formula & system & theory & remark & thermochemical threshold at 0 K [eV] \\
\hline
gas-phase ion-pair formation e⁻ + GeMe2(CF3) → GeMe(CF3)⁻ + CH3⁺ + e⁻ & - & ωB97M-V//ωB97X-D3(BJ) & not checked against measurements & 10.39 \\
formation of the ion–neutral complex InO⁺ from InO2 by electron impact in the gas phase (other products: O + 2e⁻) & - & B2GP-PLYP-D3(BJ)//ωB97X-D3(BJ) & not checked against measurements & 11.18 \\
dissociative electron attachment to gas-phase AsF5 yielding F⁻ and AsF4 & - & r²SCAN-D4//ωB97X-D3(BJ) & not checked against measurements & 0.89 \\
gas-phase dissociative electron attachment e⁻ + Pt(MeCp)Me → PtMe + MeCp⁻ & - & PBE0-D3(BJ)//ωB97X-D3(BJ) & not checked against measurements; a ground state's spin is unsure & 0.86 \\
fragmentation of gas-phase CH2=CF into neutral C2HF and the atomic hydrogen anion upon electron capture & parent molecule: 1-fluorovinyl radical & PBE0-D3(BJ)//ωB97X-D3(BJ) & not checked against measurements & 1.74 \\
appearance of Br⁺ from gaseous FeOBr under electron impact (co-products: FeO + 2 e⁻) & - & ωB97M-V//ωB97X-D3(BJ) & not checked against measurements & 15.01 \\
electron-induced heterolytic cleavage MoO2(NH2) → MoO(NH2)⁺ + O⁻ in the gas phase & - & PBE0-D3(BJ)//ωB97X-D3(BJ) & not checked against measurements & 12.65 \\
dissociative electron attachment to gas-phase OsO2Cl yielding OsO2⁻ + Cl & - & PBE0-D3(BJ)//ωB97X-D3(BJ) & not checked against measurements & 1.34 \\
electron-induced heterolytic cleavage TaCl4(OAc) → TaCl3(OAc)⁺ + Cl⁻ in the gas phase & - & ωB97M-V//ωB97X-D3(BJ) & not checked against measurements & 7.01 \\
dissociative electron attachment to gas-phase NH2OH yielding H⁻ and HONH & parent molecule: hydroxylamine & ωB97M-V//ωB97X-D3(BJ) & not checked against measurements & 2.79 \\
the gas-phase dissociative ionization e⁻ + Ru(C4H6)(CO)2 → Ru(CO)2⁺ + 1,3-C4H6 + 2 e⁻ & ligand: butadiene & r²SCAN-D4//ωB97X-D3(BJ) & not checked against measurements & 10.38 \\
electron-induced heterolytic cleavage OsOF3 → OsF3⁺ + O⁻ in the gas phase & - & ωB97M-V//ωB97X-D3(BJ) & not checked against measurements; unsure, as CCSD(T) disagrees & 13.38 \\
gas-phase dissociative ionization e⁻ + SiH3(tBu) → SiH2(tBu) + H⁺ + 2 e⁻ & - & B2GP-PLYP-D3(BJ)//ωB97X-D3(BJ) & not checked against measurements & 17.42 \\
electron-induced heterolytic cleavage SiHF2Br → SiHF2⁺ + Br⁻ in the gas phase & - & CCSD(T)//ωB97X-D3(BJ) & not checked against measurements & 9.30 \\
electron-induced heterolytic cleavage GeH2I → GeHI⁺ + H⁻ in the gas phase & - & ωB97M-V//ωB97X-D3(BJ) & not checked against measurements & 10.07 \\
the gas-phase dissociative electron attachment e⁻ + NEtMe2 → (CH3)2NCHCH3⁻ + H & parent molecule: ethyldimethylamine & B2GP-PLYP-D3(BJ)//ωB97X-D3(BJ) & not checked against measurements & 4.16 \\
dissociative attachment (e + ClF → Cl⁻ + F, gas phase) & - & PBE0-D3(BJ)//ωB97X-D3(BJ) & not checked against measurements & -0.98 \\
dissociative electron attachment to gas-phase CCl2I yielding CClI⁻ + Cl & - & PBE0-D3(BJ)//ωB97X-D3(BJ) & not checked against measurements & 1.17 \\
gas-phase dissociative electron attachment e⁻ + AlHMe2 → AlMe2 + H⁻ & - & PBE0-D3(BJ)//ωB97X-D3(BJ) & not checked against measurements & 2.82 \\
gas-phase dissociative electron attachment e⁻ + AuMe2 → AuMe + CH3⁻ & - & ωB97M-V//ωB97X-D3(BJ) & not checked against measurements & 1.03 \\
gas-phase ion-pair formation e⁻ + IrCp(CO) → Ir(CO)⁺ + Cp⁻ + e⁻ & - & ωB97M-V//ωB97X-D3(BJ) & not checked against measurements; a ground state's spin is unsure & 9.80 \\
electron-induced heterolytic cleavage MoF4(NH2) → MoF3(NH2)⁺ + F⁻ in the gas phase & - & r²SCAN-D4//ωB97X-D3(BJ) & not checked against measurements & 9.51 \\
the gas-phase dissociative electron attachment e⁻ + Ru(OAc)2 → Ru(OAc) + OAc⁻ & - & ωB97M-V//ωB97X-D3(BJ) & not checked against measurements & 1.33 \\
gas-phase dissociative electron attachment e⁻ + SeH(SiMe3) → Se(SiMe3)⁻ + H & - & r²SCAN-D4//ωB97X-D3(BJ) & not checked against measurements & 0.82 \\
gas-phase dissociative ionization e⁻ + TiF4(SMe2) → TiF3(SMe2) + F⁺ + 2 e⁻ & - & B2GP-PLYP-D3(BJ)//ωB97X-D3(BJ) & not checked against measurements & 22.79 \\
gas-phase dissociative electron attachment e⁻ + SnMeEt → SnEt⁻ + CH3 & - & CCSD(T)//ωB97X-D3(BJ) & not checked against measurements & 1.40 \\
appearance of H⁺ from gaseous PH2 under electron impact (co-products: PH + 2 e⁻) & - & B2GP-PLYP-D3(BJ)//ωB97X-D3(BJ) & not checked against measurements & 16.77 \\
dissociative electron attachment to gas-phase HfF2(OH)2 yielding F⁻ and HfF(OH)2 & - & PBE0-D3(BJ)//ωB97X-D3(BJ) & not checked against measurements & 3.54 \\
gas-phase DEA channel FeCl2(CO)2 + e⁻ → FeCl2(CO)⁻ + CO & - & r²SCAN-D4//ωB97X-D3(BJ) & not checked against measurements & -2.01 \\
the gas-phase dissociative electron attachment e⁻ + RhCp(N2) → Rh(N2) + Cp⁻ & - & r²SCAN-D4//ωB97X-D3(BJ) & not checked against measurements; a ground state's spin is unsure & 1.61 \\
CF⁺ + C + 2e⁻ channel in electron ionization of gaseous C2F & parent molecule: fluoroethynyl radical & CCSD(T)//ωB97X-D3(BJ) & not checked against measurements & 14.17 \\
appearance of F⁺ from gaseous SiH3F under electron impact (co-products: SiH3 + 2 e⁻) & - & ωB97M-V//ωB97X-D3(BJ) & not checked against measurements & 23.88 \\